DFT results

Ir1 O6 Y3 (#148), antisite Ir on the Y sublattice (Ir_{Y}) | r²SCAN with HSE06 band edges | donor level (0/+) above Ev: 1.12 eV | donor level (0/+) below Ec: 2.73 eV | acceptor level (-/0) above Ev: 1.12 eV | acceptor level (-/0) below Ec: 2.73 eV | double acceptor level (2-/-) above Ev: 1.95 eV | double acceptor level (2-/-) below Ec: 1.91 eV
Mg1 S1 Se1 Zn1 (#156), Al atom occupying a Mg lattice site (Al_{Mg}), in the growth that favours it most | r²SCAN with HSE06 band edges | defect formation energy at mid-gap: -0.87 eV
barium orthotitanate (Ba2TiO4) (#14), Ba-site vacancy (V_{Ba}), site 4e at 0.31 0.16 0.07 | r²SCAN with HSE06 band edges (remark: further charges may be stable) | unpaired electron count at charge 0: 0.00 | unpaired electron count at charge -1: 1 | unpaired electron count at charge -2: 0.00
Nb2 P5 (#62), (001) face, outermost layer P, subsurface P, 2 Nb and P | r2SCAN meta-GGA | electron work function: 5.14 eV
Pb2(BO3)Br (P321), Br vacancy | r²SCAN with HSE06 band edges | unpaired electron count at charge +1: 0.00 | unpaired electron count at charge 0: 1 | unpaired electron count at charge -1: 0.00
wurtzite magnesium telluride, Sb atom occupying a Te lattice site (Sb_{Te}) | r²SCAN+rVV10 with HSE06 band edges | acceptor level (-/0) above Ev: 1.17 eV | acceptor level (-/0) below Ec: 2.21 eV
Ruddlesden-Popper Sr2TiO4 (I4/mmm), neutral O vacancy, site 4e at 0 0 0.16, O-rich | r2SCAN meta-GGA | energy of formation with atoms fixed at their unrelaxed positions: 6.69 eV | change in net magnetic moment: 0.0 Bohr magnetons
B3 O9 Rb1 Zn4 (#13), Rb-site vacancy (V_{Rb}) | r²SCAN with HSE06 band edges (remark: further charges may be stable) | unpaired electron count at charge 0: 1 | unpaired electron count at charge -1: 0.00